Hg2SeTe [R3m] | DFT-PBEsol | volume: 31.8 Å³/atom
SnSiO4 [Pmn21], (001) in-plane biaxial strain of +2.4% | PET-MAD-S 1.6 (machine-learned potential) | strain energy: 14.23 meV atom⁻¹ | mean in-plane normal stress in the tension-positive convention: 9.501 GPa
Ti3V2S2Se8 [P3m1] | DFT (LDA) (remark: doubtful: it includes the strain energy of another functional's geometry) | ΔHf: -1.03 eV atom⁻¹
Ge2FeTaO6 [P4/mmm] | PET-OMat-S (machine-learned potential) (remark: without LO-TO splitting) | highest phonon wavenumber at q = 0 (without LO–TO splitting): 752 1/cm
Al4HfTiO10 [Amm2], (001) in-plane biaxial strain of +2.4% | HSE03 | calculated band gap Eg: 4.42 eV
MnFeNi2 [Pmmm] | DFT-PBEsol | maximum distance from Mn to its first-shell neighbors: 2.500 Å
TaP4 [P4/mmm] | DFT-PBEsol | crystallographic density Dx: 6.190 g cm⁻³ | average nearest-neighbor distance ⟨dNN⟩: 2.296 Å | lattice constant a: 5.070 Å | unit-cell edge length c: 3.182 Å | average P-site bond length (5 nearest neighbors): 2.485 Å
Au2PbPSb [Amm2], uniaxially strained by +1.2% along [010] | DFT-r2SCAN | calculated band gap Eg: 0.00 eV